Computed values

Q: What does ωB97M-V//r2SCAN+rVV10 give for Si2H6 on an initially clean, non-crystalline InGaZnO4 surface (intact molecule, surface coverage 0.86 nm^-2) (remark: not checked against measurements; one small patch, and a learned potential made the glass; at best metastable, as a reacted form is lower in r2SCAN+rVV10)?
A: The adsorption energy, negative when adsorption is favourable is -0.98 eV.

Task: estimate the r2SCAN+rVV10//rev-vdW-DF2 result for the reaction CH3OH* → CH3* + OH* on Mo(110) precovered with 7.1 F per nm² (1.12 nm² cell) (remark: the same calculation in rev-vdW-DF2 missed its lab check on clean surfaces' barriers; the layer rearranges into a higher form than its reference, and a lower one may exist; the barrier may be too high, as the path starts above the reactants' lowest state).
Answer: Ea,rev (from separately adsorbed products) 2.94 eV

Q: What does ωB97X-D3(BJ) give for gaseous BrO2⁺ (singlet, cation of: bromine dioxide)?
A: The distance between the central Br atom and a coordinating O atom is 1.607 Å and the O-Br-O bond angle is 112 degrees.

Q: What does DD-r2SCAN give for B on Si's site next to interstitial F in diamond cubic Si (Fd-3m) (in its lowest form at each charge)?
A: The Ω_rel at q = 0 is -5.0 Å³, the lower bound over defect orientations of the formation energy change per unit tensile biaxial strain in the (001) plane, defect charge 0 is 29 meV/%, the max. slope of formation energy vs. (001) biaxial tensile strain across orientational variants of the defect, charge 0 is 45 meV/%, the strain derivative of the defect formation energy for uniaxial stress along [110] (tensile strain positive), charge state 0, minimum over defect orientations is -33 meV/% and the strain derivative of the defect formation energy for uniaxial stress along [110] (tensile strain positive), charge state 0, maximum over defect orientations is 68 meV/%.

Q: What does r2SCAN on r2SCAN+rVV10 geometries give for a surface W atom (bonded to 10 W, and to I of the adsorbate; level with the adsorbate-free surface's top heavy atom; one of 4 alike) beside reacted SiH2I2 (split into SiH2 (on W) and 2 × I (on W)) on bare W(110) (coverage 0.88 per nm²) (remark: other products may be lower)?
A: The atoms-in-molecules (AIM) charge on W in the ground state is 0.06 e and the q_Bader(W) with the core hole (hole charge included) is -0.52 e.

Q: What does r2SCAN+rVV10 give for a Sn atom (in C9H27N3Sn; bonded to 3 N and C, and to O of the surface) of reacted Sn(iPr)(NMe2)3 (turned into C9H27N3Sn (with H2 from the slab, on O)) on α-cristobalite SiO2(101) surface with 4.9 single silanol groups per nm² (coverage = 0.61/nm2) (remark: other products may be lower)?
A: The smallest bonded Sn–N distance is 2.08 Å, the largest bond length d(Sn–N) is 2.30 Å, the tin–carbon bond length is 2.18 Å, the r(Sn_ads–O_surf) is 2.05 Å and the perpendicular height above the outermost heavy atom of the adsorbate-free substrate is 2.0 Å.

Task: estimate the r2SCAN+rVV10 result for ClF3 adsorbed on a freestanding graphene sheet (intact molecule, surface coverage 0.77 nm^-2).
Answer: sum of the net atomic Bader charges over the adsorbate -0.16 e and work function change upon adsorption 0.94 eV

Task: estimate the r2SCAN-D4//ωB97X-D3(BJ) result for the gas-phase dissociative electron attachment e⁻ + GaMe2(GeH3) → GaMe(GeH3) + CH3⁻ (remark: not checked against measurements).
Answer: 0 K thermochemical threshold energy 3.03 eV

Task: estimate the DFT (r2SCAN) result for the Mn_Al–F_Al pair (with F off-center) in cubic Al (Fm-3m, no. 225) (108-atom host supercell) (remark: this method missed its lab check on indium's pairs in Cu and Ag; may include binding to the vacancy beside F; may not be converged with the k-mesh).
Answer: binding energy (most stable structure identified, positive for attraction and negative for repulsion) 0.062 eV

Task: estimate the hybrid DFT (HSE06) result for the N_O–V_O complex in monoclinic Ga2O3 (charge 0, spin 1/2, on the O site with 3 Ga at a mean 1.91 Å and the O site with 4 Ga at a mean 2.01 Å, about Cs symmetry, nucleus: N with 4 Ga at 1.91 to 1.98 Å, part of the defect, 4.16 Å from the atom with the most spin) (remark: this charge is never the stable one).
Answer: smallest-magnitude principal value of the ¹⁴N hyperfine tensor 10.9 MHz, ¹⁴N principal hyperfine coupling constant (middle by magnitude) 10.9 MHz, largest-magnitude principal value of the ¹⁴N hyperfine tensor 15.1 MHz and part of the ¹⁴N hyperfine constant a_iso due to core-electron spin polarization -1.09 MHz

Task: estimate the harmonic transition-state theory on rev-vdW-DF2 result for the reaction Nb(CH3NCH2)(N(CH3)2)4* → Nb(N(CH3)2)4* + CH3NCH2* on Si-terminated NbSi2(10-12) (remark: this method missed its lab check on barriers; the barrier may be far too high, as the path may not begin at the reactant's lowest pose).
Answer: log10 of the rate constant of the forward reaction in s⁻¹ at 200 °C 5.3, log10 of the rate constant of the forward reaction in s⁻¹ at 300 °C 6.7, log10 of the rate constant of the forward reaction in s⁻¹ at 400 °C 7.6 and lg(k_rev/s⁻¹) at 300 °C, site-normalised, unit coverages -4.4

Q: What does vdW-DF2 give for OH adsorbed on bare TiN(111), ending in Ti (coverage 1.08 per nm², reacted: split into O (on Ti) and H (on Ti), 1 O-H bond opened) (remark: the same calculation in r2SCAN+rVV10 missed its lab check; other products may be lower)?
A: The energy of reactive adsorption from the gas phase, negative for exothermic adsorption is -7.50 eV.

Q: What does B2GP-PLYP-D3(BJ)//ωB97X-D3(BJ) give for gaseous InOF (name: fluorooxoindium) (remark: not checked against measurements)?
A: The IE_v is 10.20 eV, the adiabatic IP is 9.98 eV, the electron affinity at the fixed neutral geometry is 1.09 eV, the electron affinity (adiabatic) is 1.73 eV and the VDE of the anion is 3.05 eV.

Task: estimate the hybrid DFT (HSE06) result for N on Se's site in free-standing monolayer WSSe (Janus 2H) (remark: such sites, shapes and spins missed their lab check).
Answer: net magnetic moment from spin at q = +1 0.0 μ_B, dNN(N–W), q = +1 1.97 Å, q_Bader(N), charge state +1 -1.28 e, net magnetic moment from spin at q = 0 1 μ_B, dNN(N–W), q = 0 2.00 Å and q_Bader(N), charge state 0 -1.27 e

Q: What does ωB97X-D3(BJ) give for gaseous AlCl(OH2)⁻ (doublet, in loosely held pieces, anion of: aquachloroaluminium)?
A: The Hirshfeld charge q(Al) is -0.42 e, the Hirshfeld charge q(Cl) is -0.41 e, the net Hirshfeld spin population at the Al site is 0.83 and the net Hirshfeld spin population at the Cl site is 0.06.

Task: estimate the LAK + Boltzmann transport with a constant relaxation time result for orthorhombic YIrGe (Pnma, no. 62) (relaxed using the r2SCAN functional, b the shortest axis and c the longest) (remark: the same calculation in r2SCAN missed its lab check on Hall coefficients for a constant mean free path; the mean Hall coefficient's sign depends on the scattering that is assumed).
Answer: low-field ordinary Hall constant at 295 K for a field applied along the a direction (positive if hole-like) 6.18 ×10⁻¹⁰ m³/C, low-field ordinary Hall constant at 295 K for a field applied along the b direction (positive if hole-like) 2.17 ×10⁻¹⁰ m³/C, normal Hall coefficient at 295 K in a weak magnetic field parallel to c (negative for n-type conduction) -3.74 ×10⁻¹⁰ m³/C and low-field ordinary Hall constant at 295 K, averaged over field directions (positive if hole-like) 1.54 ×10⁻¹⁰ m³/C